Simulation summary

clean α-Al2O3(0001), surface Al atom (bonded to 3 O, and to N of the adsorbate; 0.3 Å above the adsorbate-free surface's top heavy atom) beside intact adsorbed SiH2(NEt2)2, surface coverage 0.73 nm⁻² by PBEsol ΔSCF on r2SCAN+rVV10 geometries (remark: its lab check passed, but had no case like this; partly dissociated, with a bond stretched by over 18%; its calibration, in a metal, may not carry over) -> binding energy Eb of the aluminum 2p3/2 level with respect to the vacuum level of the surface without adsorbates (calibrated to one measured line) 77.72 eV
bare RuAl(110), Al atom (bonded to O and 2 C, and to 2 Ru of the surface) of intact adsorbed AlMe2(OiPr), coverage 1.00 per nm² by r2SCAN ΔSCF on r2SCAN+rVV10 geometries (remark: its lab check passed, but had no case like this; its calibration, in a metal, may not carry over; at best metastable, as a reacted form is lower) -> Al 2p3/2 binding energy (referenced to the Fermi level, calibrated to one measured line) 72.71 eV